DFT results

Within DFT (r2SCAN), MoSi2 (#139) (C11b phase, under uniaxial tensile stress along [100]) (remark: past the first instability in r2SCAN) is found to have a transverse strain along [010] at 15% tensile strain of -3.1 %, a transverse strain along [010] at 16.4% tensile strain of -3.6 %, a transverse strain along [010] at 17.5% tensile strain of -4.4 %, a transverse strain along [010] at 18.1% tensile strain of -4.8 %, a transverse strain along [010] at 18.8% tensile strain of -5.7 % and a transverse strain along [010] at 20% tensile strain of -7.5 %.

the gas-phase ion-pair formation e⁻ + Si(nBu)F2 → Si(nBu)F⁺ + F⁻ + e⁻ was studied in ωB97M-V//ωB97X-D3(BJ) (remark: not checked against measurements), where its 0 K thermochemical limit for the reaction equals 9.75 eV.

the gas-phase dissociation InCl3(OMe2) → InCl3 + Me2O was studied in PBE0-D3(BJ)//ωB97X-D3(BJ) (remark: not checked against measurements), where its ΔE_diss(0 K) equals 0.97 eV.

the reaction 2 NiCp2(g) + SiH3CH3(g) → Ni2Si(s) + 4 CpH(g) + 1/2 C2H4(g) was studied in ωB97M(2) with measured sublimation enthalpies and rev-vdW-DF2's formation energy of the solid (remark: the same calculation in ωB97M-V missed its lab check), where its enthalpy of reaction at 298 K equals -0.56 eV.

An O atom (bonded to 1 In, 2 Ga and 1 Zn; 3.79 Å from the defect) at an O vacancy holding one H (charge +1; as H on metal; the missing O was bonded to 3 Ga; nearest metals Ga at 1.6 Å, Ga at 2.1 Å, Ga at 2.7 Å, Ga at 2.8 Å and In at 3.3 Å) in amorphous InGaZnO4 quenched at 3 K/ps was studied in LAK on r2SCAN geometries (remark: such values missed their lab check; a learned potential made the glass; includes a lasting rearrangement of the glass), where its nuclear quadrupole coupling constant C_Q of ¹⁷O equals -2.79 MHz.

Within a collision-limit estimate on ωB97M-V//PBE0-D3(BJ), the gas-phase reaction [GeMe2]2 → 2 GeMe2 (remark: not checked against measurements; unsure, as CCSD(T) disagrees; a structure keeps a stray imaginary mode) is found to have a log₁₀ of the upper-bound high-pressure-limit rate coefficient in s⁻¹ at 200 °C of 4.4, a log₁₀ of the upper-bound high-pressure-limit rate coefficient in s⁻¹ at 300 °C of 6.8 and a log₁₀ of the upper-bound high-pressure-limit rate coefficient in s⁻¹ at 400 °C of 8.5.

The etch step *Nb + *F → NbF(g) (the Nb is an adatom, and takes F from the terrace) on Nb(110) with 0.8 F/nm² on the terrace (lateral cell area of 1.23 nm²) was studied in transition-state theory on RPBE//r2SCAN+rVV10 (remark: not checked against measurements; a higher saddle may lie on the way; its electronic state is in doubt; the products lie above the transition state), where its log10 of the barrier-crossing rate constant in s⁻¹ at 25 °C equals 4.5, its log10 of the barrier-crossing rate constant in s⁻¹ at 250 °C equals 8.1 and its log10 of the barrier-crossing rate constant in s⁻¹ at 600 °C equals 10.1.

An O atom (neighbours Ga at 1.84 Å (which has 4 O), Ga at 1.90 Å (5 O), Ga at 1.91 Å (3 O); 3.06 Å from the defect) at an O vacancy (charge 0; the missing O was bonded to 3 Ga; nearest metals Ga at 1.5 Å, Ga at 1.7 Å, Ga at 2.2 Å, Ga at 3.3 Å and Ga at 3.5 Å) in amorphous Ga2O3 was studied in r2SCAN with half a core hole (remark: such values missed their lab check; a learned potential made the glass), where its O K-edge XAS onset shift vs. the same atom in the defect-free structure equals -0.62 eV and its O K-edge XAS spectral centroid relative to that of the same atom in the absence of the defect equals 0.00 eV.

The reaction O(surface) + F2(g) → 2 F(surface) + 1/2 O2(g) on rearranged form of fluorinated monoclinic ZrO2(-111), with F, after replacing 3.0 O per nm² by 2 F each (1.33 nm² cell) was studied in HSE06//r2SCAN+rVV10 (remark: not checked against measurements; a rebuilt layer, which a real surface needn't reach), where its average reaction energy from zero to this coverage equals -4.33 eV.

The V_O-Y_Hf associate in monoclinic HfO2 (#14) (charge 0, spin 1/2, on the O site with 3 Hf at a mean 2.08 Å, about C1 symmetry, nucleus: Hf with 6 O at 2.04 to 2.23 Å, 3.45 Å from the atom with the most spin) was studied in DD-PBE0 on HSE06 geometries (remark: hardly checked against measurements for such a metal; the orbital term is left out, and may be large; the isotropic part lacks core polarization), where its ¹⁷⁷Hf Fermi contact hyperfine interaction equals 81.1 MHz and its ¹⁷⁷Hf dipolar HFC A_dip (A∥ = A_iso + 2A_dip) equals 10.3 MHz.

Within scalar-relativistic r2SCAN, an isolated neutral Ta–Os atom pair (lowest electronic state found, positive when Os carries the partial positive charge) is found to have a μ at 1.6 Å separation of -0.99 D, a μ at 1.8 Å separation of -1.34 D and a μ at 2 Å separation of -1.68 D.

The band of the O-H stretch of OH bonded to Al (one mode per cell) at the reacting site before the step O-H* + SiMe3(NMe2) → O-SiMe3* + HNMe2 on a-Al2O3 with 7.2 surface OH sites per nm² (lateral cell size 1.1 nm²) was studied in rev-vdW-DF2 (remark: such values missed their lab check in r2SCAN+rVV10; one small patch, and a learned potential made the glass), where its harmonic frequency equals 3761 cm-1.

Within rev-vdW-DF2, Ru(EtCp)2 adsorbed on bare Ir(111) (coverage 0.98 per nm², intact) (remark: the same calculation in r2SCAN+rVV10 missed its lab check; partly dissociated, with a bond stretched by over 18%; at best metastable, as a reacted form is lower in r2SCAN+rVV10) is found to have an adsorption energy E_ads (negative = exothermic) of -1.09 eV.

The reaction Si-O + HF → Si-F + H-O of one molecule with one Si-O bond in B- and P-doped silica glass with B:P:Si = 3:2:14 (simulated as Si28B6P4O75) (single site chosen for a low-energy product: bond length 1.61 Å, Si under attack bound to 4 O, departing O bound to 1 B and 1 Si with a bond angle of 130°) was studied in PBE0-D3(BJ) on r2SCAN+rVV10 geometries (remark: the glass is a bond-switching model), where its computed zone-centre energy gap of the cell prior to the molecule's arrival equals 7.73 eV, its computed Γ-point band gap of the supercell in the pre-reaction complex equals 7.76 eV, its computed E_g(Γ) at the transition state equals 7.69 eV and its computed supercell band gap at Γ in the product state equals 7.67 eV.

A B_Al center in AlN (charge state 0, defect concentration 1×10²⁰ cm⁻³, orientational average) was studied in r2SCAN + T-matrix and Boltzmann transport (remark: this method missed its lab check), where its lattice thermal conductivity at 300 K with defect scattering from the mass difference only equals 296 W/m·K and its κ_lat at 300 K with the defect modeled as a pure force-constant perturbation equals 265 W/m·K.

The reaction pyridine → C5H4N* + H* (by C-H scission) on wurtzite-type CoO(0001) surface with a bridging OH coverage of 5.7 nm⁻² (model of the native oxide of Co) (cell footprint 1.40 nm², gas pressure set to 10 Pa) was studied in transition-state theory on optB88-vdW//r2SCAN+rVV10 (remark: r2SCAN+rVV10 missed its lab check on sticking probabilities; a lower path may exist; other bonds change too; this method nearly closes the oxide's gap), where its log10 of the back-reaction rate constant in s⁻¹ at 250 °C equals 7.6.

Within ωB97M-V/SMD//B3LYP-D4, the 3rd TS of Mo-O scission in MoO3 wet etching (etchant HCl, water solvent, cluster model MoO2(OH)-OMoO2OH) (3 further explicit waters, etchant at 1 mol/L, its parts already together, a path on which the metal first binds the new group; at this point: Mo-O breaks) is found to have a WBI of the Mo–O bond to the leaving group of 0.05, a charge of the central Mo in Knizia's intrinsic atomic orbital scheme of 1.77 e and a leaving O atom charge (IAO) of -0.83 e.

Within ωB97X-D3(BJ), gaseous GeMe(OMe) (name: methoxo(methyl)germanium) is found to have a distance from the germanium centre to a ligand carbon atom of 1.980 Å, a Ge-O internuclear distance of 1.789 Å and a C–Ge–O angle of 94 degrees.

the elementary step HBr* → Br* + H* on N/Mo(110) (N precoverage 8.0 nm⁻²) (simulation cell of 1.12 nm² in the surface plane) was studied in optB88-vdW//rev-vdW-DF2 (remark: not checked against measurements), where its Δ_rE for separately adsorbed species equals -1.15 eV.

MoO2Cl2 adsorbed on a full inhibitor layer of 1,2,4-triazole (bound by triazole + OH* → C2H2N3* + H2O; 3.4 per nm²) on amorphous SiO2 with 4.1 OH per nm² (1.45 nm² cell) was studied in optB88-vdW//r2SCAN+rVV10 (remark: not checked against measurements; one patch of a glass that a learned potential made; the slab has a lower form), where its adsorption energy for molecular (undissociated) adsorption, negative if favorable equals -1.10 eV.

gaseous MoCl (name: molybdenum monochloride) was studied in binary-encounter-Bethe (BEB) theory on Hartree-Fock orbitals with an ωB97M-V threshold (remark: not checked against measurements; Hartree-Fock's electronic state may differ from DFT's), where its peak electron-impact TICS equals 9.20 Å² and its energy of the electron-impact ionisation cross-section maximum equals 64 eV.

Within PBEsol + Boltzmann transport, D022 HfGa3 (I4/mmm) (remark: the same calculation in r2SCAN missed its lab check) is found to have a phonon-limited electrical resistivity along a at 373 K of 13.9 micro-ohm cm, an electrical resistivity due to phonon scattering at 373 K, current along c of 15.3 micro-ohm cm and an orientationally averaged phonon-limited resistivity at 373 K of 14.4 micro-ohm cm.

An O atom (bonded to 2 Ga and 1 Zn; 2.71 Å from the defect) at an O vacancy holding one H (charge +1; as H on metal; the missing O was bonded to 2 Ga and 2 Zn; nearest metals Zn at 1.6 Å, Zn at 1.9 Å, Ga at 3.1 Å, Zn at 3.1 Å and Ga at 3.2 Å) in amorphous Ga-Zn oxide (Ga:Zn = 1:1) was studied in DFT (r2SCAN) (remark: not checked against measurements; a learned potential made the glass; includes a lasting rearrangement of the glass; without the cell's charged background, about 0.2 eV higher per unit of positive charge; with the core hole its sign may differ), where its O 1s BE shift (initial state only) vs. mean O BE of the defect-free film equals -0.03 eV and its O 1s binding energy shift without final-state effects, relative to the same atom in the absence of the defect equals 0.19 eV.

Within DFT (LDA), Ruddlesden-Popper Sr4Ti3O10 with 1 Zr for Ti in 2 formula units (stress-free, space group C2/m, the ideal Ruddlesden-Popper cell's axes a ≤ b, single domain at 0 K and fixed strain) (remark: the same calculation in r2SCAN+rVV10 missed its lab check) is found to have a mean zero-frequency dielectric permittivity ε(0) of 101, a static relative permittivity along the a axis of 130, an ε_b(0) of 131 and a c-axis static κ of 39.9.

Within optB88-vdW//rev-vdW-DF2, MoO(NH2)Cl on β-Mo2N(001) with both Mo and N atoms in the terminating layer (remark: the same calculation in rev-vdW-DF2 missed its lab check) is found to have a formation energy relative to Mo(s), HCl(g), NH3(g), H2O(g) and H2(g) of -3.81 eV.

The reaction P-O + NH3 → P-NH2 + H-O of one molecule with one P-O bond in PSG with a 1:8 P:Si atomic ratio (modeled as Si32P4O74) (at one 1.58 Å bond picked for a low product, with the attacked P bonded to 4 O, and the leaving O to 1 P and 1 Si at an angle of 147° to the bond, with the molecule beside it, before it reacts) was studied in r2SCAN+rVV10 (remark: the glass is a bond-switching model; other bonds change too), where its distance of the departing oxygen atom from the attacked phosphorus atom equals 1.58 Å, its P(attacked)–N(molecule) distance equals 3.76 Å, its distance between the attacking molecule's nitrogen and the transferring hydrogen equals 1.02 Å and its O(leaving)–H(transferred) distance equals 4.21 Å.

Ru in fcc Rh at the Σ = 11 symmetric tilt boundary, GB plane (113), rotation axis [1-10] (solute on the Rh site 1.3 Å away from the interface plane, boundary area of 0.84 nm² per solute atom) was studied in DFT (r2SCAN) (remark: this method missed its lab check), where its solute segregation energy, referenced to a substitutional site in bulk Rh (negative values favour segregation) equals 0.01 eV.

Within RPBE, AlRu (#221) (uniaxial deformation normal to the (100) planes, Poisson effect suppressed) (remark: the structure may change to another form before the highest stress; past the first instability in r2SCAN) is found to have a true stress at 60% elongation of 34.3 GPa and a true stress at 63% elongation of 33.7 GPa.

V_O in TaN(001)/a-Al2O3/TaN(001) with 4.8×10¹⁴ cm⁻² extra O (within the amorphous Al2O3 layer, d = 7.8 Å from the electrode's outermost plane, interface 2, 3 Al neighbours, 8.0×10¹³ cm^-2) was studied in DFT (r2SCAN) (remark: one site in one model; not checked against measurements), where its defect formation energy at the electrode Fermi level, referenced to O2 molecules equals 6.89 eV, its reaction energy for O scavenging from this site by the electrode, interstitial incorporation in its interior (negative = exothermic) equals 5.89 eV and its interface segregation energy of O from this site, nearer interface (negative if favourable) equals 3.65 eV.

an isolated pair of neutral Na and La atoms (lowest electronic state found, relative to the separate atoms) was studied in scalar-relativistic ωB97M-V (remark: not checked against measurements), where its E_int at R = 1.8 Å equals 7.075 eV, its E_int at R = 2 Å equals 3.506 eV, its E_int at R = 2.2 Å equals 1.718 eV, its E_int at R = 2.4 Å equals 0.754 eV, its E_int at R = 2.6 Å equals 0.190 eV and its E_int at R = 2.8 Å equals -0.147 eV.

Within ωB97M-V//ωB97X-D3(BJ), the gas-phase ligand exchange SiH2Cl2 + SiH2Cl2 → SiHCl3 + SiH3Cl (remark: not checked against measurements) is found to have a ΔH of reaction at 298 K of -0.3 kJ/mol, a Gibbs free energy change for the reaction at 100 °C and 1 bar of 3.0 kJ/mol, a Gibbs free energy change for the reaction at 200 °C and 1 bar of 3.9 kJ/mol, a Gibbs free energy change for the reaction at 300 °C and 1 bar of 4.7 kJ/mol and a Gibbs free energy change for the reaction at 400 °C and 1 bar of 5.6 kJ/mol.

the gas-phase reaction SeHBr → Se + HBr was studied in transition-state theory on r2SCAN-D4//PBE0-D3(BJ) (remark: not checked against measurements; the products need a change of spin), where its base-10 logarithm of the high-pressure limiting rate constant (in s⁻¹) at 200 °C equals -7.9, its base-10 logarithm of the high-pressure limiting rate constant (in s⁻¹) at 300 °C equals -4.2 and its base-10 logarithm of the high-pressure limiting rate constant (in s⁻¹) at 400 °C equals -1.5.